Computed values

IrSi (iridium monosilicide) (Pnma, orthorhombic), freestanding 3.14-nm-thick (001)-oriented thin film, 40 atomic planes, Si termination top and bottom, bulk-truncated d$_{12}$(Si–Ir) = 0.89 Å, 300 K, I ∥ [010] by PBEsol on rescaled r²SCAN geometries (remark: not checked against measurements) => ballistic conductance per width 26.8 G₀/nm, ballistic conductance per cross-sectional area 0.664 ×10¹⁵ S/m², ratio to the bulk's ballistic conductance per area 0.958, ratio to the bulk's conductivity (at the same constant relaxation time) 0.837
Nb (columbium) (Im$\bar{3}$m, cubic), freestanding 1.17-nm-thick (110)-oriented thin film, 5 atomic planes, ordered array of 6.4 F adatoms per nm² on the upper surface, at 300 K, current flow in the [1$\bar{1}$$\bar{1}$] direction by r²SCAN (remark: not checked against measurements) => ballistic conductance per width 16.9 G₀/nm, ballistic conductance per cross-sectional area 1.11 ×10¹⁵ S/m², ratio to the bulk's ballistic conductance per area 0.602, ratio to the bulk's conductivity (at the same constant relaxation time) 0.396, ratio to the clean film's ballistic conductance (along the same crystal direction) 0.816
WSi$_2$ (tungsten silicide) (I4/mmm, tetragonal), freestanding 1.14-nm-thick (110)-oriented thin film, 5 atomic planes, ordered array of 5.6 F adatoms per nm² on the upper surface, at 300 K, current flow in the [1$\bar{1}$0] direction by PBEsol on rescaled r²SCAN geometries (remark: not checked against measurements; functionals differ widely on its moments) => ballistic conductance per width 6.43 G₀/nm, ballistic conductance per cross-sectional area 0.439 ×10¹⁵ S/m², ratio to the bulk's ballistic conductance per area 3.19, ratio to the bulk's conductivity (at the same constant relaxation time) 1.58, ratio to the clean film's ballistic conductance (along the same crystal direction) 0.927
Ta$_2$Si (ditantalum silicide) (I4/mcm, tetragonal), freestanding 1.16-nm-thick (110)-oriented thin film, 11 atomic planes, Ta termination top and bottom, bulk-truncated d$_{12}$(Ta–Si) = 0.75 Å, 300 K, I ∥ [001] by PBEsol on rescaled r²SCAN geometries (remark: not checked against measurements) => ballistic conductance per width 10.3 G₀/nm, ballistic conductance per cross-sectional area 0.692 ×10¹⁵ S/m², ratio to the bulk's ballistic conductance per area 1.38, ratio to the bulk's conductivity (at the same constant relaxation time) 1.17
OsAl (Pm-3m), free-standing 0.78 nm thick (111) film, 9 atomic layers, both faces Al-terminated, 300 K, current along [10-1] by r²SCAN (remark: not checked against measurements) => ballistic conductance per width (Fermi level shifted by -0.2 eV) 8.22 G₀/nm, ballistic conductance per width (Fermi level shifted by -0.1 eV) 6.46 G₀/nm, ballistic conductance per width (Fermi level shifted by +0.1 eV) 7.77 G₀/nm, ballistic conductance per width (Fermi level shifted by +0.2 eV) 7.42 G₀/nm
WC (tungsten monocarbide) (P$\bar{6}$m2, hexagonal), freestanding 0.71-nm-thick (0001)-oriented thin film, conduction along [1$\bar{1}$00] at 300 K, ordered array of 6.8 chlorine adatoms per nm² on the upper face of 5 atomic layers ending in tungsten on both sides by PBEsol + non-self-consistent spin-orbit coupling on rescaled r²SCAN geometries (remark: not checked against measurements; the adsorbed atoms are so close that they probably repel and overlap) => ballistic conductance per width (Fermi level shifted by -0.2 eV) 4.80 G₀/nm, ballistic conductance per width (Fermi level shifted by -0.1 eV) 5.04 G₀/nm, ballistic conductance per width (Fermi level shifted by +0.1 eV) 5.20 G₀/nm, ballistic conductance per width (Fermi level shifted by +0.2 eV) 5.39 G₀/nm
TaSi2 (P6222), free-standing 1.61 nm thick (10-10) film, 23 atomic layers, both faces Si-terminated and cut 0.66 Å above the next Si layer, 300 K, current along [0001] by RPBE on rescaled r²SCAN geometries (remark: not checked against measurements) => ballistic conductance per width 5.79 G₀/nm, ballistic conductance per cross-sectional area 0.276 ×10¹⁵ S/m², ratio to the bulk's ballistic conductance per area 0.828, ratio to the bulk's conductivity (at the same constant relaxation time) 0.295
TaN (Fm-3m), free-standing 2.2 nm thick (100) film, 10 atomic layers, 300 K, current along [011] by PBEsol on rescaled r²SCAN geometries (remark: not checked against measurements) => ballistic conductance per width (Fermi level shifted by -0.2 eV) 32.8 G₀/nm, ballistic conductance per width (Fermi level shifted by -0.1 eV) 32.9 G₀/nm, ballistic conductance per width (Fermi level shifted by +0.1 eV) 32.1 G₀/nm, ballistic conductance per width (Fermi level shifted by +0.2 eV) 31.3 G₀/nm
NbAs (niobium monoarsenide) (I4$_1$md, tetragonal), freestanding 1.73-nm-thick (100)-oriented thin film, 10-layer slab at 300 K, current in the [010] direction by RPBE on rescaled r²SCAN geometries (remark: not checked against measurements; functionals differ widely on its moments; very sensitive to the Fermi level) => ballistic conductance per width (Fermi level shifted by -0.2 eV) 6.87 G₀/nm, ballistic conductance per width (Fermi level shifted by -0.1 eV) 5.48 G₀/nm, ballistic conductance per width (Fermi level shifted by +0.1 eV) 4.11 G₀/nm, ballistic conductance per width (Fermi level shifted by +0.2 eV) 4.25 G₀/nm
RuSi (ruthenium monosilicide) (Pm$\bar{3}$m, cubic), freestanding 1.09-nm-thick (111)-oriented thin film, conduction along [1$\bar{2}$1] at 300 K, 13 layers of atoms, each face ending in silicon by RPBE on rescaled r²SCAN geometries (remark: not checked against measurements) => ballistic conductance per width (Fermi level shifted by +0.1 eV) 6.38 G₀/nm
NbP (niobium monophosphide) (I4$_1$md, tetragonal), freestanding 1.09-nm-thick (112)-oriented thin film, asymmetric slab of 10 atomic layers, ordered H adlayer of 3.4 atoms/nm² on the Nb-terminated top surface, T = 300 K, transport along [1$\bar{1}$0] by r²SCAN (remark: not checked against measurements; magnetic here, unlike the bulk, perhaps spuriously; functionals differ widely on its moments) => ballistic conductance per width 2.74 G₀/nm, ballistic conductance per cross-sectional area 0.194 ×10¹⁵ S/m², ratio to the bulk's ballistic conductance per area 2.93, ratio to the bulk's conductivity (at the same constant relaxation time) 1.16, share of the ballistic conductance in the majority spin channel 58 %, ratio to the clean film's ballistic conductance (along the same crystal direction) 1.12
Ti (titanium) (P6$_3$/mmc, hexagonal), freestanding 2.9-nm-thick (10$\bar{1}$1)-oriented thin film, 26 atomic layers, both surfaces Ti-terminated and cleaved 0.37 Å above the next layer, T = 300 K, transport along [11$\bar{2}$$\bar{3}$] by RPBE on rescaled r²SCAN geometries (remark: not checked against measurements; functionals differ widely on its moments) => ballistic conductance per width (Fermi level shifted by -0.2 eV) 13.4 G₀/nm, ballistic conductance per width (Fermi level shifted by -0.1 eV) 15.0 G₀/nm, ballistic conductance per width (Fermi level shifted by +0.1 eV) 19.0 G₀/nm, ballistic conductance per width (Fermi level shifted by +0.2 eV) 18.9 G₀/nm